Simulation summary

DFT-HSE06 run on LiMgZnCoMn2O8 [P43], element: Li finished: average binding energy of lithium to the host lattice = 4.86 eV, average voltage for full Li extraction = 4.86 V, relative volume increase over the lattice with all lithium extracted = -0.2 %, theoretical band gap after complete Li removal = 2.63 eV, strain ε_max on complete Li removal = 0.1 %
r2SCAN+U run on orthorhombic VCuLi2O4 [No. 33], element: Li finished: average binding energy of lithium to the host lattice = 3.80 eV, average voltage for full Li extraction = 3.80 V, relative volume increase over the lattice with all lithium extracted = -9.3 %, energy above competing phases after complete Li removal = 120 meV per atom, theoretical gravimetric energy density (Li-ion cathode) = 1060 Wh/kg
DFT-HSE06 run on triclinic CoLi2P4O12 [No. 2], element: Li finished: average binding energy of lithium to the host lattice = 5.42 eV, average voltage for full Li extraction = 5.42 V, relative volume increase over the lattice with all lithium extracted = 9.7 %, energy above competing phases after complete Li removal = 84 meV per atom, theoretical band gap after complete Li removal = 3.11 eV
r2SCAN+U run on monoclinic TiMn3Co2Zn4Li2O16 [No. 4], element: Li finished: average binding energy of lithium to the host lattice = 4.77 eV, average voltage for full Li extraction = 4.77 V, relative volume increase over the lattice with all lithium extracted = 0.4 %, energy above competing phases after complete Li removal = 72 meV per atom, strain ε_max on complete Li removal = 0.5 %
r2SCANh run on triclinic LiFe(SO4)F (lithium iron fluorosulfate) [No. 2], element: Li finished: average binding energy of lithium to the host lattice = 4.11 eV, average voltage for full Li extraction = 4.11 V, relative volume increase over the lattice with all lithium extracted = 0.9 %, theoretical band gap after complete Li removal = 2.52 eV